Simulation summary

(CH3)2NNH2/Pt(111)
functional: detailed balance with unit sticking on r²SCAN+rVV10//rev-vdW-DF2
remark: the same calculation in rev-vdW-DF2 missed its lab check on binding energies
log10 of the desorption rate constant in s⁻¹ (200 °C): -3.1
log10 of the desorption rate constant in s⁻¹ (300 °C): 0.4
log10 of the desorption rate constant in s⁻¹ (400 °C): 2.8

Si dangling bond with N_3 back-bonding and an added F, near the Si<sub>3</sub>N<sub>4</sub>/GaN interface on the polar faces, N-face (000-1) GaN/a-Si<sub>3</sub>N<sub>4</sub> interface 2, 1.0 Å into the Si<sub>3</sub>N<sub>4</sub>
functional: HSE06
remark: one site in one model; a metastable level; the glass itself may hold the carrier; a lower structure may be missing; the carrier is trapped on other atoms nearby; this method missed its lab check
transition level above valence band of GaN (+1/0): 0.61 eV

overlayer of Al<sub>2</sub>O<sub>3</sub> on (001)-oriented In<sub>0.5</sub>Ga<sub>0.5</sub>As terminated by cations, O atom (bonded to 4 Al at 1.77 to 2.15 Å; 4.8 Å from the defect's centre; 5.0 Å into the amorphous Al2O3 from the interface) at an O vacancy (charge +2; 0.8 Å into the amorphous Al2O3 from the interface) in a stack
functional: r²SCAN ΔSCF on HSE06 geometries
remark: atoms' shifts narrowly missed their lab check; one small model of the interface; the alloy is an ordered stand-in; atoms move off their sites
core-level O 1s binding-energy shift (relative to the same atom without the defect): 1.30 eV

capacitor stack at 0 V (film: wurtzite Al<sub>0.86</sub>B<sub>0.14</sub>N (0001), both electrodes: Mo-terminated MoN (0001)), N = 8 cation planes, zigzag-chain ordering of the minority cation, MoN (NiAs type) strained to the film, monodomain
functional: LDA on r²SCAN+rVV10 geometries
remark: the same calculation in r2SCAN+rVV10 missed its lab check; the electrode is strained by up to 6.4%; an interface reacted; includes any change in the interface's bonding
change in the electron barrier on polarization switching (pointing away from the electrode minus toward it): -0.17 eV

O vacancy near the amorphous La<sub>2</sub>O<sub>3</sub>/amorphous SiO<sub>2</sub> interface, distance to interface 2 = 2.2 Å, in a-La<sub>2</sub>O<sub>3</sub>, La coordination number 4
functional: TASK
remark: one site in one model; a metastable level in HSE06; not converged with the cell's size; a lower structure may be missing; the same calculation in HSE06 missed its lab check
transition level above valence band of amorphous La2O3 (+2/0): 3.46 eV

rock-salt MgO, pair made of F substituting for O and F substituting for O, charge +1, spin 1/2, about D2h symmetry, nucleus: O with 6 Mg at 2.09 to 2.12 Å, 3.64 Å from the atom with the most spin, mean of 8 alike
functional: r²SCAN on HSE06 geometries
remark: this charge is never the stable one
net spin on the atom (in its Voronoi cell): 0.004 electrons

a-Si<sub>2</sub>N<sub>2</sub>O with 1.7 NH<sub>2</sub>/nm², 3.4 OH/nm² and 3.4 NH/nm², C atom (bonded to 3 H and Al; one of 2 alike) of intact adsorbed AlMe2Cl, surface concentration Γ = 0.85 nm⁻²
functional: r²SCAN on r²SCAN+rVV10 geometries
remark: one small patch, and a learned potential made the glass; the surface is metastable, as it has a lower form
Bader charge of C (ground state): -0.69 e
Bader charge of C (with the core hole, counting its charge): -1.34 e
adsorbate's gain of Bader electrons with the core hole (which overstates the charge transfer): 0.08
range of the initial-state C 1s shifts over the like atoms (highest less lowest): 0.25 eV

TaC in No. 225, free-standing 0.44 nm diameter [100] nanowire, 6 atoms/cell, cell formula Ta<sub>3</sub>C<sub>3</sub>, 300 K, I ∥ wire axis
functional: PBEsol on rescaled r²SCAN geometries
remark: not checked against measurements; very sensitive to the Fermi level
ballistic conductance (Fermi level shifted by -0.2 eV): 1.00 G₀
ballistic conductance (Fermi level shifted by -0.1 eV): 1.00 G₀
ballistic conductance (Fermi level shifted by +0.1 eV): 1.94 G₀
ballistic conductance (Fermi level shifted by +0.2 eV): 2.66 G₀

splitting of surface-bound Si<sub>2</sub>H<sub>6</sub> into adsorbed SiH<sub>3</sub>SiH<sub>2</sub> and one hydrogen adatom on the silicon-terminated (110) face of Mo<sub>3</sub>Si precovered with 8.9 chlorine atoms per square nanometer, 1.35 nm² of surface per periodic cell
functional: RPBE//rev-vdW-DF2
remark: the layer rearranges into a higher form than its reference, and a lower one may exist; no saddle, and the path may rise further
energy of the proposed path's top above the separately adsorbed products: 0.56 eV
energy of the proposed path's top relative to the gas-phase reactant: 2.24 eV

low-cristobalite SiO<sub>2</sub>(101) carrying 4.9 single (Q³) SiOH groups per 100 Å², reaction Ta-O-H* + SiH3(NiPr2) → Ta-O-SiH3* + HNiPr2 (next cycle's ligand exchange; following O-H* + TaCl5 → O-TaCl4* + HCl and then O-TaCl4* + H2O → O-TaCl3(OH)* + HCl and then O-TaCl3(OH)* + H2O → O-TaCl2(OH)2* + HCl and then O-TaCl2(OH)2* + H2O → O-TaCl(OH)3* + HCl and then O-TaCl(OH)3* + H2O → O-Ta(OH)4* + HCl; the grafted Ta is bonded to one O and one OH of the surface), calculated in a cell of 1.63 square nanometers
functional: RPBE//r²SCAN+rVV10
remark: r2SCAN+rVV10 missed its lab check on barriers; a barrierless path may exist; a higher saddle may lie on the way; the saddle covers only a later part of the step; the saddle covers only part of the step
reverse barrier (from the adsorbed products): 0.55 eV

Mg on Hf's site in a stack of monoclinic HfO2(010) between TiN(001) electrodes with 7.5 more O per nm², 3.1 Å from the electrode's outer plane at interface 1, in the monoclinic HfO2, at a site bonded to 7 O, 9.4×10¹³ per cm²
functional: HSE06
remark: one site in one model; includes a wider rearrangement of the stack; far spins add noise; a hybrid's energy for a metal is a doubtful reference; not checked against measurements
formation energy at the electrode's Fermi level (against hcp Mg and hcp Hf): 3.09 eV

Ge-substituted InN (P63mc, In-site dopant fraction 2.78%, dopant density 8.9×10²⁰ cm⁻³), non-SOC calculation, ordered array of neutral impurities, host at its undoped r2SCAN lattice constants
functional: HSE06 on r²SCAN geometries
remark: not checked against measurements
dopant scattering potential for electrons (rms matrix element times cell volume, between states 0.55 Å⁻¹ apart and 1.44 eV from the band edge): 39 eV Å³

wurtzite AlN in No. 186, Ti substituting for Al, charge -1, spin 1, about C3v symmetry, nucleus: Al with 4 N at 1.89 to 1.93 Å, 4.73 Å from the atom with the most spin
functional: HSE06
remark: the isotropic part lacks core polarization
principal ²⁷Al hyperfine value (smallest in size): -0.64 MHz
principal ²⁷Al hyperfine value (middle in size): -0.83 MHz
principal ²⁷Al hyperfine value (largest in size): -0.83 MHz

beta-Si3N4 in P63/m, Hf on Si's site next to a vacancy of N, in its lowest form at each charge
functional: DD-r²SCAN
remark: not checked against measurements
relaxation volume (charge -1, Fermi level at the valence band top): 8.7 Å³
relaxation volume (charge -1, Fermi level at the conduction band bottom): 6.4 Å³
slope of the formation energy with tensile biaxial strain in the (001) plane (charge -1, Fermi level at the valence band top): -241 meV/%
slope of the formation energy with tensile strain under uniaxial stress along [100] (charge -1, Fermi level at the valence band top, minimum over orientations): -130 meV/%
slope of the formation energy with tensile strain under uniaxial stress along [100] (charge -1, Fermi level at the valence band top, maximum over orientations): -36 meV/%

polar orthorhombic (Pca21) HfO2 with La on 3.12% of the cation sites and H on 1.56% of the anion sites, stress-free, one quasi-random Hf31LaO63H cell, uniform polarization reversal through the tetragonal structure
functional: LDA
remark: the same calculation in r2SCAN+rVV10 missed its lab check; real films switch at far lower fields
intrinsic coercive field from the path's steepest slope (forward): 17.9 MV/cm
intrinsic coercive field from the path's steepest slope (backward): 16.3 MV/cm

amorphous oxide with a metal composition of In:Ga:Zn = 2:3:1, In atom (bonded to 6 O; 3.44 Å from the defect) at an O vacancy with one H 5.5 Å away (charge +1; as H on metal; the missing O was bonded to 1 In and 2 Ga; the metals nearest to the vacant site are Ga at 1.8 Å, Ga at 2.1 Å, In at 2.3 Å, Ga at 2.8 Å and Ga at 3.3 Å)
functional: HSE06 on r²SCAN geometries
remark: such values missed their lab check, which had only other elements; a learned potential made the glass
quadrupole coupling C_Q of ¹¹⁵In: -313 MHz

HfZrO<sub>4</sub> in No. 7, pair made of C substituting for O and Ti substituting for Hf, polar orthorhombic phase, Hf and Zr in alternate (001) planes, charge -1, spin 1/2, on the O site with 2 Hf and 1 Zr at a mean 2.11 Å, about C1 symmetry, nucleus: Ti with 1 C at 1.90 Å and 6 O at 2.06 to 2.42 Å, part of the defect, 1.9 Å from the atom with the most spin
functional: r²SCAN on HSE06 geometries
remark: transition-metal guests' couplings missed their lab check; this charge is never the stable one; much of the isotropic part may be the PAW potential's error; the orbital term is left out, and may be large; in a test radical the isotropic part was over 25% off the all-electron value
isotropic ⁴⁷Ti hyperfine coupling a: -0.39 MHz

gaseous InMe3, name: trimethylindium (TMIn)
functional: binary-encounter-Bethe (BEB) theory on G0W0 levels//ωB97X-D3(BJ)
remark: not checked against measurements
electron-impact ionization rate coefficient (Maxwellian electrons, kT = 2 eV): 4.7e-16 m³/s
electron-impact ionization rate coefficient (Maxwellian electrons, kT = 3 eV): 3.5e-15 m³/s
electron-impact ionization rate coefficient (Maxwellian electrons, kT = 5 eV): 2.1e-14 m³/s
electron-impact ionization rate coefficient (Maxwellian electrons, kT = 10 eV): 1.1e-13 m³/s

amorphous In-Zn oxide (In:Zn = 1:2), Zn atom (bonded to 5 O; to 4 O without the defect; 3.41 Å from the defect) at an O vacancy holding one H (charge +1; as H on metal; the missing O was bonded to 2 In and 2 Zn; nearest metals Zn at 1.9 Å, In at 2.1 Å, In at 2.2 Å, Zn at 2.7 Å and Zn at 3.4 Å)
functional: r²SCAN
remark: not checked against measurements; a learned potential made the glass; includes a lasting rearrangement of the glass; without the cell's charged background, about 0.2 eV higher per unit of positive charge; with the core hole its sign may differ
initial-state Zn 1s binding-energy shift (relative to its element's mean in the defect-free film): -0.19 eV
initial-state Zn 1s binding-energy shift (relative to the same atom without the defect): -0.09 eV

gaseous CHF=CF, name: 1,2-difluorovinyl radical
functional: binary-encounter-Bethe (BEB) theory on G0W0 levels//ωB97X-D3(BJ)
remark: not checked against measurements
electron-impact ionization rate coefficient (Maxwellian electrons, kT = 2 eV): 7.3e-17 m³/s
electron-impact ionization rate coefficient (Maxwellian electrons, kT = 3 eV): 6.7e-16 m³/s
electron-impact ionization rate coefficient (Maxwellian electrons, kT = 5 eV): 5.1e-15 m³/s
electron-impact ionization rate coefficient (Maxwellian electrons, kT = 10 eV): 3.1e-14 m³/s

pristine NiSi(010) in the Pnma setting with b as the smallest lattice parameter, Cl atom (bonded to Si of the surface) of reacted WCl5 (split into Cl4W (on Ni and Si) and Cl (on Si)), surface concentration Γ = 0.89 nm⁻²
functional: r²SCAN+rVV10
remark: the thin slab distorts; the surface is metastable, as it has a lower form; other products may be lower
bond length Cl-Si (to the surface): 2.08 Å
height above the adsorbate-free surface's top heavy atom: 2.0 Å

ceria (CeO2) in Fm-3m, Er on Ce's site
functional: HSE06
remark: r2SCAN misplaces the host's 4f levels; the host's gap may be too narrow; not checked against measurements
transition level above valence band (+3/+2): 0.39 eV
transition level below conduction band (+3/+2): 3.24 eV
transition level above valence band (+2/+1): 1.05 eV
transition level below conduction band (+2/+1): 2.58 eV
transition level above valence band (+1/-1): 1.16 eV
transition level below conduction band (+1/-1): 2.46 eV

interstitial H in a non-crystalline Ga-Sn-Zn mixed oxide (Ga:Sn:Zn = 1:2:4 by moles of metal), averaged over sites
functional: HISS + transition-state theory with r²SCAN prefactors
remark: a learned potential made the glass; not checked against measurements
log10 of the lowest-barrier hop's rate per second (charge +1, the proton moves to another O, at 100 °C): 3.2
log10 of the lowest-barrier hop's rate per second (charge +1, the proton moves to another O, at 250 °C): 6.0
log10 of the lowest-barrier hop's rate per second (charge +1, the proton moves to another O, at 400 °C): 7.6

dissociation of adsorbed HCl into adsorbed Cl and H on Si-terminated NiSi<sub>2</sub>(111) precovered with 5.2 Cl per nm², 1.15 nm² of surface per periodic cell
functional: rev-vdW-DF2
remark: this method missed its lab check on clean surfaces' barriers; any barrier to entering the layer is left out
energy of the transition state relative to the gas-phase reactant: 0.06 eV

reaction Ir(hfac)(CO)2(g) + 5/3 O3(g) → Ir(s) + 5/2 CF2O(g) + 2 CO2(g) + 5/2 CO(g) + HF(g), hfac: hexafluoroacetylacetonate
functional: optB88-vdW//rev-vdW-DF2
remark: this method missed its lab check, putting depositions too far uphill
electronic reaction energy: -10.78 eV
reaction free energy with each gas at 1 bar (200 °C): -14.94 eV
reaction free energy with each gas at 1 bar (300 °C): -15.76 eV
reaction free energy with each gas at 1 bar (400 °C): -16.57 eV

an O dangling bond (backed by two Hf) near the interface of amorphous HfO2 on monolayer MoS2, 1.2 Å into the amorphous HfO2 from interface 1, total charge 0, reaction: O-H → bare O + H on a nearby anion
functional: r²SCAN+rVV10
remark: one path at one site in one model; the products have a lower arrangement; not checked against measurements
reverse barrier: 0.28 eV
reaction energy (final less initial state): 0.52 eV

amorphous HfF4, ligand transfer F* + SiCl(CH3)3 → Cl* + SiF(CH3)3, which hands Cl to a top Hf atom (originally bonded to 6 F), 1.39 nm² cell
functional: rev-vdW-DF2//r²SCAN+rVV10
remark: not checked against measurements; one site of one small amorphous model
adsorption energy before reaction (negative if bound): -0.70 eV
reaction energy (from the separated reactants to the separated products): -0.14 eV
reaction energy (from the separated reactants to the adsorbed products, before desorption): -0.90 eV
desorption energy of the gaseous product: 0.76 eV

Al in No. 225, Bi diffusion by exchange with a vacancy, substituting for Al, as a complex with a vacant Al site
functional: PBEsol on r²SCAN geometries
remark: the same calculation in r2SCAN missed its lab check on differences between solutes
activation energy of diffusion with equilibrium vacancies: 0.91 eV
activation energy of diffusion at a fixed vacancy concentration: 0.22 eV

Sr:Hf<sub>0.5</sub>Zr<sub>0.5</sub>O<sub>2</sub>, monoclinic P21/c, with Sr on 3.12% of cation sites, compensating V_O on 1.56% and uncompensated V_O on 1.56% of O sites, zero pressure, one Zr<sub>16</sub>Hf<sub>15</sub>SrO<sub>62</sub> SQS
functional: r²SCAN+rVV10
density: 7.789 g/cm³
effective polar phonon frequency: 344 cm-1

corundum (Al<sub>2</sub>O<sub>3</sub>), N interstitial, spin magnetic moments of 2 and 1 μB in charge states +1 and 0, respectively
functional: HSE06
remark: the same atoms are lower as another defect; such values missed their lab check
emission width at 0 K (electron capture at charge +1): 0.56 eV
emission width at 0 K (hole capture at charge 0): 0.65 eV

SiC in F-43m, Ni on Si's site at the C core of the 90° Shockley partial, Burgers vector 1/6⟨112⟩, line along ⟨110⟩, glide plane (111), core structure: glide set, with the double-period reconstruction, one defect per 12.3 Å of line
functional: r²SCAN
distance from Ni to its nearest atom (in the bulk, charge -1): 1.98 Å
Löwdin charge of Ni (in the bulk, charge -1): 1.12 e
Hirshfeld moment of Ni (in the bulk, charge -1): 1.56 μB

β-Ga<sub>2</sub>O<sub>3</sub>(010) hydroxylated to 5.8 terminal OH and 5.8 bridging OH per nm², etch step *Ga + *OH + HI(g) → *Ga-I + H2O(g) (HI turning OH into H2O), computational cell spanning 1.37 nm² in the surface plane
functional: HSE06-D3(BJ)//r²SCAN+rVV10
remark: not checked against measurements
adsorption energy before reaction (negative if bound): -0.46 eV
reaction energy (from the separated reactants to the separated products): -0.24 eV
reaction energy (from the separated reactants to the separated products, at the best site found): -0.93 eV
reaction energy (from the separated reactants to the adsorbed products, before desorption): -1.50 eV